Calculated properties

Formula & Symmetry & Functional & Remark & Bulk modulus [GPa] & measured \\
\hline
LaTaNi2Ge2 & P-3m1 & MACE-MPA-0 (machine-learned potential) & - & 115 & - \\
Cs2CaZn2Se3S & Cm & PET-OMat-S (machine-learned potential) & - & 24 & - \\
TiRe3S5Te3 & P3m1 & rVV10 & - & 42 & - \\
SnCuS₃ & R3̄, #148 & rVV10 & - & 40 & - \\
ZnCd₂Se₂Te & P3m1, #156 & Stillinger-Weber (force field) & - & 54 & - \\
MgAs₂ & I4₁22, #98 & r2SCAN meta-GGA & - & 43 & - \\
MgSiO₃ & P2₁/m, #11 & DFT-LDA & - & 71 & MgSiO3 (perovskite, Pnma): bulk modulus = 245 GPa (single crystal, 295 K, aggregate value from single-crystal moduli, Brillouin scattering) \\
RhIrMo₂ & P4/mmm, #123 & MACE-MPA-0 (machine-learned potential) & - & 311 & - \\
Sc₂PC & R3̄m, #166 & GGA-PBEsol & - & 126 & - \\
Ni₂Si₃ & P6₃/mmc, #194 & GGA-PBEsol & - & 173 & - \\
rock-salt ScP & Fm3̄m, #225 & PET-OMAD-S (machine-learned potential) & - & 99 & - \\
Pb₃SnGe₈ & Cm, #8 & r2SCAN meta-GGA & - & 50 & - \\
Li₄Na₂PSb & Pmm2, #25 & HISS+SOC & - & 25 & - \\
In₂AgAsTe₂ & I4̄m2, #119 & GGA-PBEsol & - & 48 & - \\
Sn₂Ge₃Si₃ & R3m, #160 & SevenNet-0 (machine-learned potential) & - & 53 & - \\
NiFeMn & Imm2, #44 & SevenNet-0 (machine-learned potential) & - & 132 & - \\
Zn₄BeS₄Se & R3m, #160 & GGA-PBEsol & - & 78 & - \\
BiK₃F₆ & R3, #146 & SevenNet-l3i5 (machine-learned potential) & - & 27 & - \\
Mg2Cd2SSe3 & P3m1 & GGA-PBEsol & - & 52 & - \\
Pb₂NH & P3̄m1, #164 & HSE06 hybrid DFT & - & 51 & - \\
VAg₃Te₄ & P4̄3m, #215 & r2SCAN meta-GGA & - & 20 & - \\
SnTaZrSe₆ & P3m1, #156 & HSE06+D3(BJ) & - & 46 & - \\
Rb₅Cs₃S₄ & Pm, #6 & PET-OMAD-S (machine-learned potential) & - & 14 & - \\
Ba2AuP & R3m & PET-OMAD-S (machine-learned potential) & - & 28 & - \\
Sn₄Te₄SeS & P2/m, #10 & vdW-DF2 & doubtful: this method may have relaxed the cell to another structure than the given one & 26 & - \\
Al₂PSb & R3̄m, #166 & PET-OMAD-S (machine-learned potential) & - & 80 & - \\
Al₄CuIr₂ & R3̄m, #166 & HSE06 hybrid DFT & - & 172 & - \\
ZrLiNO & P6̄m2, #187 & MACE-MPA-0 (machine-learned potential) & - & 172 & - \\
CdCaSrS₃ & C2/c, #15 & r2SCAN meta-GGA & - & 62 & - \\
MoCr₃V₆ & Amm2, #38 & GGA-PBEsol & - & 228 & - \\
TaCaO₃ & P4/mbm, #127 & N12 & - & 182 & - \\
AlPt₆Zr & P4/mmm, #123 & MACE-MPA-0 (machine-learned potential) & - & 235 & - \\